Task: estimate the DFT-HSE06 result for ScTi₄Ni₄CuSn₅ (space group R3m).
Answer: computed smallest valence-to-conduction band separation at the same k-point 1.11 eV, crystallographic density Dx 7.12 g/cm³ and signed distance to the hull of all other phases (positive above) 19 meV/atom

Task: estimate the r2SCAN+rVV10 result for Cu₂ZnGe₅P₈ (space group P1).
Answer: mean atomic volume 19.1 Å3/atom

Q: What does r2SCAN+U give for Mg4Ni6Ge2AsO16 (space group R3m) (remark: the magnetic order is undecided)?
A: The maximum magnetic moment on an individual atom is 1.68 Bohr magnetons, the volume magnetization μ0M is 0.03 T, the abs((N_↑ − N_↓)/(N_↑ + N_↓)) at EF is 52 % and the energy advantage of parallel spin alignment over the best alternative arrangement is -22 meV per magnetic atom.

Q: What does DFT-HSE06 give for CaCo4Sn2Sb10 (space group P1)?
A: The computed smallest valence-to-conduction band separation at the same k-point is 0.62 eV.

Task: estimate the DFT-r2SCAN result for Hg (space group Im-3m).
Answer: shear modulus of elasticity 3 GPa and E-modulus 9 GPa
In experiments on Hg (solid, R-3m), the Young's modulus is 27.4 GPa (83 K).

Q: What does r2SCAN+rVV10 give for MgRu₃B₄ (space group P6₃/m)?
A: The magnetic moment is 0.00 μB per atom.

Q: What does DFT-r2SCAN give for AgCuSb2S4 (space group P21/m)?
A: The enthalpy of formation is -0.28 eV per atom.

Q: What does DFT-r2SCAN give for BaSnS₃ (space group Pnma)?
A: The magnetic moment is 0.00 μB per atom.

Q: What does DFT-HSE06 give for triclinic CaGe₂O₅?
A: The computed smallest valence-to-conduction band separation at the same k-point is 4.74 eV.

Q: What does DFT-r2SCAN give for YSi₃O (space group P-3m1)?
A: The crystallographic density Dx is 3.43 g/cm³, the signed distance to the hull of all other phases (positive above) is 43 meV/atom and the atomization energy per atom is 5.57 eV per atom.

Task: estimate the DFT-HSE06 result for HgCd₂ZnSe₄ (space group I-4).
Answer: computed smallest valence-to-conduction band separation at the same k-point 1.24 eV

Task: estimate the strained cells' levels (r2SCAN, without spin-orbit coupling) result for BiRuTe (space group P2₁/c) (temperature: 600, bands: hse06, carriers: holes, doping: 19).
Answer: deformation potential E_def of the valence band 1.3 eV